Computed values

PBEsol+SOC predicts that Mn₂Ge (space group #194) has a density of states within about 0.2 eV of the Fermi energy of 0.938 states/eV per atom, a largest atomic spin magnetic moment of 2.203 μB and a largest single-atom μ_orb (magnitude) of 0.044 μB.

vdW-DF3-opt2 gives K3AuC4N4 (space group R3c) a heat of formation of -0.2 eV atom⁻¹.

HISS+SOC predicts that CuNaC₂ (space group #123) has a single-crystal elastic constant C13 of 2.01 GPa, a single-crystal elastic constant C33 of 415.5 GPa, a single-crystal elastic constant C44 of 3.42 GPa and a ν_H of 0.286.

r2SCAN predicts that SrSnO3 (space group Imma) has an ε_s of 17. Experiment gives SrSnO3 (perovskite, Pnma) a static permittivity of 18 (ceramic, 293 K, at 1 MHz).

r2SCAN predicts that Bi₃Rb₃Te₂SSe₃ (space group #8) (remark: doubtful) has a directional harmonic mean hole mass ⟨1/m_h*⟩⁻¹ of 0.812 m0.

rev-vdW-DF2 gives SrSn2Te3 (space group P-3m1) a heat of formation of -0.8 eV atom⁻¹.

PBEsol predicts that NbSe (niobium monoselenide) (space group #187) (using the NbS cell parameters) (remark: without LO-TO splitting) has a highest phonon wavenumber at q = 0 (without LO–TO splitting) of 355 cm^-1.

r2SCAN gives NaAu (space group Fm-3m) a V/N of 26 Å3/atom.

r2SCAN predicts that SnGe₅C₂ (space group #160) (remark: without LO-TO splitting) has a highest phonon wavenumber at q = 0 (without LO–TO splitting) of 865 cm^-1.

DD-RSH-CAM gives BaAl2Te4 (space group I422) a calculated min. direct gap of 2.675 eV.

r2SCAN predicts that Be₂SbN₃ (space group #36) has an effective mass of electrons of 0.32 m0.

LDA gives Sc₂HgSe₂Te₂ (space group #5) ((001) biaxial strain, ε = +1.5%) an E(ε) − E(0) of 1.868 meV atom⁻¹ and an average in-plane normal stress (+ tensile, − compressive) of 0.662 GPa.

rigid-ion Morse (force field) predicts that Sc₂SiGeO₇ (space group #8) has a Debye temperature from elastic constants of 626.5 K.

r2SCAN gives SnHfSc (space group #129) a resistivity ρ at 300 K of 39 μΩ·cm.

vdW-DF3-opt2 gives Cs2Cd2F4BrCl (space group I4mm) a V/N of 26 Å3/atom.

TPSS gives Al₃Co (space group #63) a density of states within about 0.2 eV of the Fermi energy of 0.448 states/eV per atom.